Computed values

Calculations on monoclinic AlB₁₂C₂ [Cm, No. 8] with HSE06 yield a theoretical band gap E_g of 0.78 eV.